Q: What does PBEsol give for cubic Rb2CdZnF6 [Fm-3m]?
A: The Hill-averaged shear modulus GH is 29.96 GPa, the VRH Young's modulus is 78.81 GPa, the c11 is 125.0 GPa, the c12 is 44.25 GPa and the c44 is 24.50 GPa.

Task: estimate the r²SCAN result for LaCdGa2Al [I-4m2].
Answer: formation energy per atom -0.52 eV per atom

Task: estimate the TASK result for trigonal Cd4HgZnS6 [P3m1].
Answer: CBM effective mass 0.22 m0

Task: estimate the LDA result for Na3LiSr2O4 [Cm] (-2% biaxial strain in the (100) plane).
Answer: calculated smallest direct gap 2.819 eV